Compound & System & Method & Remark & Infrared intensity (per cell, field normal to the surface) [km/mol] \\
\hline
Si(110) slab with H atoms on the remaining surface sites & band of the scissor of SiH2 bonded to Cl and Si (one mode per cell) at the reacting site before the step SiH2Cl* → SiH* + HCl(g) (at two bonded surface atoms (Si-SiH2Cl and Si-H)), slab model with a cell area of 1.3 nm² & DFT-PBEsol & not checked against measurements & 2.1 \\
α-cristobalite SiO2(101) with 4.9 single silanols per nm² & band of the antisymmetric deformation of CH3 bonded to C (2 modes per cell) at the reacting site after the step O-H* + Ru(EtCp)(dmpd) → O-Ru(EtCp)* + Hdmpd (dmpd = 2,4-dimethylpentadienyl), 1.6 nm² cell & r²SCAN+rVV10 & not checked against measurements; the product may have lower forms & 1.7 \\
β-Si3N4(0001) with 6.0 NH2 and 6.0 NH per nm² & band of the antisymmetric deformation of CH3 bonded to N (4 modes per cell) at the reacting site after the step N-H* + SiMe2(NMe2)2 → N-SiMe2(NMe2)* + HNMe2, 1.5 nm² cell & DFT-PBEsol & not checked against measurements; the product may have lower forms & 27 \\